* 4H-SiC/SiO2 heterostructure formed on the polar faces (model no. 4), C atom (bonded to 1 C at 1.60 Å and 3 Si at 1.88 to 1.92 Å; 1.2 Å from the defect's centre; 1.3 Å into the 4H-SiC from the interface at the Si face (0001) of 4H-SiC) at a regular C-C bond with added H (charge -1; 0.5 Å into the 4H-SiC from the interface at the Si face (0001) of 4H-SiC) in a stack: r2SCAN ΔSCF on HSE06 geometries (remark: atoms' shifts narrowly missed their lab check; one small model of the interface; the named bond stays whole, and another breaks) ΔBE(C 1s) vs. the interior average of defect-free 4H-SiC 0.07 eV
* β-Si3N4(0001) with 6.0 NH2 and 6.0 NH per nm², C atom (bonded to 2 H, C and Al; one of 3 alike) of intact adsorbed AlEt3, coverage 0.67 per nm²: PBEsol ΔSCF on r2SCAN+rVV10 geometries (remark: not checked against measurements) C 1s binding energy shift relative to C bonded to 2 H, C and Al in gas-phase triethylaluminum -2.38 eV
* uncovered (111) face of copper, C atom (in C6H6N; bonded to H and 2 C; one of 4 alike) of the adsorbed product of the step aniline → NHPh* + H* (aniline dissociates at a bond to H), coverage 1.14 × 10¹⁴ cm⁻²: RPBE ΔSCF on r2SCAN+rVV10 geometries (remark: not checked against measurements; the product may have lower forms) ΔEB(C 1s) with Φ of the adsorbate-free surface added, referenced to the C site in gaseous PhNH2 bonded to H and 2 C at heavy-atom distances of 1.39 and 1.40 Å -1.02 eV
* dried amorphous SiO2, with strained, exposed Si and 1.4 free OH per nm², C atom (in C2H3O2; bonded to 2 O and C) of reacted acetic acid (split into C2H3O2 (on Si) and H (on O)), coverage 0.69 per nm²: PBEsol ΔSCF on r2SCAN+rVV10 geometries (remark: not checked against measurements; one small patch, and a learned potential made the glass; the surface is metastable, as it has a lower form; other products may be lower; less sure, as electrons probably drifted into a level that the hole pulls down) C 1s CLS vs. the C site with 2 O and one C as bonded neighbors in gas-phase AcOH -0.13 eV
* bare TiN(100), C atom (bonded to 2 N, and to Ti of the surface) of intact adsorbed 1,3-dimethylimidazol-2-ylidene, coverage 0.86 per nm²: PBEsol ΔSCF on r2SCAN+rVV10 geometries (remark: not checked against measurements; the hole is probably overscreened in this small cell) core-level C 1s binding-energy shift (relative to C bonded to 2 N in gaseous IMe, after adding the adsorbate-free surface's work function) -1.38 eV
* clean (0001)-oriented α-Al2O3 surface, C atom (in C2H7OSi; bonded to 3 H and Si; one of 2 alike) of reacted SiMe3(OH) (split into C2H7OSi (on Al and O) and CH3 (on Al)), coverage 0.73 × 10¹⁴ cm⁻²: PBEsol ΔSCF on r2SCAN+rVV10 geometries (remark: not checked against measurements; other products may be lower) core-level C 1s binding-energy shift (relative to C bonded to 3 H and Si in gaseous SiMe3(OH)) -0.34 eV
* (OH + H)/Si(100)-(2×1) (one pair per dimer, all OH on one side of the row), C atom (in C11H24N3Zr; bonded to H, 2 C and Zr; one of 5 alike) of reacted ZrCp(NMe2)3 (turned into C11H24N3Zr (with H from the slab, on O)), coverage 0.85 × 10¹⁴ cm⁻²: PBEsol ΔSCF on r2SCAN+rVV10 geometries (remark: not checked against measurements; other products may be lower) core-level C 1s binding-energy shift (relative to C bonded to H, 2 C and Zr in gaseous ZrCp(NMe2)3) -0.39 eV
* Mo(110) with one threefold-site O atom per two top-layer Mo atoms (2×1 periodicity), C atom (bonded to H and 2 C, and to 2 Mo of the surface) of intact adsorbed MgCp2, coverage 0.89 × 10¹⁴ cm⁻²: RPBE ΔSCF on r2SCAN+rVV10 geometries (remark: not checked against measurements; partly dissociated, with a bond stretched by over 18%) core-level C 1s binding-energy shift (relative to C bonded to H, 2 C and Mg in gaseous MgCp2, after adding the adsorbate-free surface's work function) -0.87 eV
* bare monoclinic ZrO2(-111), C atom (bonded to 2 H, O and C) of intact adsorbed EtOH, coverage 0.75 per nm²: r2SCAN ΔSCF on r2SCAN+rVV10 geometries (remark: not checked against measurements) core-level C 1s binding-energy shift (relative to C bonded to 2 H, O and C in gaseous EtOH) -0.52 eV, initial-state part of the C 1s shift (relative to C bonded to 2 H, O and C in gaseous EtOH) 0.89 eV, final-state (screening) part of the C 1s shift (relative to C bonded to 2 H, O and C in gaseous EtOH) -1.41 eV
* 4H-SiC [P63mc], interstitial N next to interstitial O, 4H polytype, charge -1, on the C site with 4 Si at 1.88 to 1.90 Å, atom: C with 1 N at 1.42 Å, 1 O at 1.44 Å and 2 Si at 1.83 Å, 1.4 Å from the defect: PBEsol ΔSCF on r2SCAN geometries (remark: such values missed their lab check) C 1s XPS chemical shift vs. the equivalent site in the defect-free crystal 1.69 eV, C 1s BE shift referenced to the mean over C sites in the pristine host 1.66 eV
* clean RuAl(110) surface, C atom (bonded to 3 H and C; C-C 1.53 Å; one of 2 alike) of intact adsorbed GaEt3, coverage 1.00 × 10¹⁴ cm⁻²: r2SCAN ΔSCF on r2SCAN+rVV10 geometries (remark: not checked against measurements; partly dissociated, with a bond stretched by over 18%; at best metastable, as a reacted form is lower) C 1s core-level shift vs. C bonded to 3 H and C in gaseous TEGa (adsorbate-free surface work function added) -1.02 eV, initial-state part of the C 1s shift (relative to C bonded to 3 H and C in gaseous GaEt3, after adding the adsorbate-free surface's work function) 1.01 eV, final-state (screening) part of the C 1s shift (relative to C bonded to 3 H and C in gaseous GaEt3, after adding the adsorbate-free surface's work function) -2.03 eV
* (2×2)-O_hcp/Ru(0001) at θ_O = 0.25, C atom (bonded to 3 H and N; one of 10 alike) of intact adsorbed Ta(NMe2)5, coverage 0.99 × 10¹⁴ cm⁻²: PBEsol ΔSCF on r2SCAN+rVV10 geometries (remark: not checked against measurements; the hole is probably overscreened in this small cell) C 1s core-level shift (CLS) referenced to C bonded to 3 H and N in a free Ta(NMe2)5 molecule, with the adsorbate-free substrate's work function added 0.24 eV
* aminated m-HfO2(001) with 3.8 bridging NH2/nm² and 3.8 bridging OH/nm², C atom (in C6H18HfN3; bonded to 3 H and N; one of 6 alike) of the adsorbed product of the step N-H* + Hf(NMe2)4 → N-Hf(NMe2)3* + HNMe2, coverage 0.95 × 10¹⁴ cm⁻²: HSE06 ΔSCF on r2SCAN+rVV10 geometries (remark: not checked against measurements; the surface is metastable, as it has a lower form; the product may have lower forms) core-level shift (CLS) of C 1s referenced to the C atom with 3 H and one N as nearest neighbors in an isolated Hf(NMe2)4 molecule -1.22 eV
* (111) surface of iridium with 25% of its fcc hollows occupied by oxygen in a 2×2 superstructure, C atom (bonded to O and 2 C, and to O of the surface) of intact adsorbed hexafluoroacetylacetone (enol), coverage 0.98 × 10¹⁴ cm⁻²: r2SCAN ΔSCF on r2SCAN+rVV10 geometries (remark: not checked against measurements; a bond of the surface opens) core-level C 1s binding-energy shift (relative to C bonded to O and 2 C in gaseous Hhfac, 1.31, 1.36 and 1.52 Å from its heavy neighbours, after adding the adsorbate-free surface's work function) -1.08 eV, initial-state part of the C 1s shift (relative to C bonded to O and 2 C in gaseous Hhfac, 1.31, 1.36 and 1.52 Å from its heavy neighbours, after adding the adsorbate-free surface's work function) 1.13 eV, final-state (screening) part of the C 1s shift (relative to C bonded to O and 2 C in gaseous Hhfac, 1.31, 1.36 and 1.52 Å from its heavy neighbours, after adding the adsorbate-free surface's work function) -2.21 eV
* uncovered (110) face of tungsten, C atom (in C2H5; bonded to 3 H and C, and to W of the surface; one of 2 alike) of reacted AlEt3 (split into C2H5Al (on W) and 2 × C2H5 (on W)), coverage 0.88 × 10¹⁴ cm⁻²: PBEsol ΔSCF on r2SCAN+rVV10 geometries (remark: not checked against measurements; other products may be lower) core-level C 1s binding-energy shift (relative to C bonded to 3 H and C in gaseous AlEt3, after adding the adsorbate-free surface's work function) -0.14 eV
* bare NiSi(010), in the setting Pnma, whose b is the shortest axis, C atom (in C5H5; bonded to H and 2 C, and to Ni of the surface; one of 4 alike) of reacted MgCp2 (split into C5H5Mg (on Ni) and C5H5 (on Ni and Si)), coverage 0.89 per nm²: r2SCAN ΔSCF on r2SCAN+rVV10 geometries (remark: not checked against measurements; the thin slab distorts; the surface is metastable, as it has a lower form; other products may be lower) core-level C 1s binding-energy shift (relative to C bonded to H, 2 C and Mg in gaseous MgCp2, after adding the adsorbate-free surface's work function) -0.85 eV, initial-state part of the C 1s shift (relative to C bonded to H, 2 C and Mg in gaseous MgCp2, after adding the adsorbate-free surface's work function) 1.77 eV, final-state (screening) part of the C 1s shift (relative to C bonded to H, 2 C and Mg in gaseous MgCp2, after adding the adsorbate-free surface's work function) -2.62 eV
* (0001)-oriented wurtzite-phase ZnO, surface-hydroxylated to 5.6 bridging OH groups/nm², C atom (in CH3; bonded to 3 H, and to Zn of the surface) of reacted GaMe3 (split into C2H6Ga (on O) and CH3 (on Zn)), coverage 0.92 × 10¹⁴ cm⁻²: r2SCAN ΔSCF on r2SCAN+rVV10 geometries (remark: not checked against measurements; the slab has an unscreened polarization field; other products may be lower) C 1s XPS chemical shift vs. gas-phase Ga(CH3)3 (C bonded to 3 H and Ga) -3.05 eV, initial-state part of the C 1s shift (relative to C bonded to 3 H and Ga in gaseous GaMe3) -1.44 eV, final-state (screening) part of the C 1s shift (relative to C bonded to 3 H and Ga in gaseous GaMe3) -1.61 eV
* 2H-WS2 [P63/mmc], V_{W}-C_{S} pair, 2H polytype, at the measured lattice, charge -2, atom: C with 2 S at 1.79 Å and 2 W at 2.13 to 2.25 Å, part of the defect: r2SCAN ΔSCF (remark: such values missed their lab check) C 1s core-level shift with respect to C_S in the -2 charge state 2.44 eV, initial-state term of ΔEB(C 1s) (reference: C on the S site, defect charge -2) 2.08 eV, C 1s XPS shift due to final-state effects (referenced to carbon substituting for sulfur in the -2 charge state) 0.36 eV
* bare C54-TiSi2(001), C atom (bonded to 3 H and Al, and to Ti of the surface; one of 2 alike) of intact adsorbed AlMe2(OiPr), coverage 0.64 per nm²: RPBE ΔSCF on r2SCAN+rVV10 geometries (remark: not checked against measurements; the thin slab distorts; the surface is metastable, as it has a lower form; a bond of the surface opens) C 1s binding energy shift relative to C bonded to 3 H and Al in gas-phase dimethylaluminum isopropoxide, after adding the work function of the adsorbate-free surface -1.80 eV
* bare CoSi2(111), ending in a Si-Co-Si trilayer, C atom (bonded to 3 H and N; C-N 1.49 Å; one of 8 alike) of intact adsorbed Ta(NMe2)5, coverage 0.91 per nm²: r2SCAN ΔSCF on r2SCAN+rVV10 geometries (remark: not checked against measurements; at best metastable, as a reacted form is lower) C 1s core-level shift (CLS) referenced to C bonded to 3 H and N in a free Ta(NMe2)5 molecule, with the adsorbate-free substrate's work function added -0.08 eV, initial-state part of the C 1s shift (relative to C bonded to 3 H and N in gaseous Ta(NMe2)5, after adding the adsorbate-free surface's work function) 1.86 eV, final-state (screening) part of the C 1s shift (relative to C bonded to 3 H and N in gaseous Ta(NMe2)5, after adding the adsorbate-free surface's work function) -1.94 eV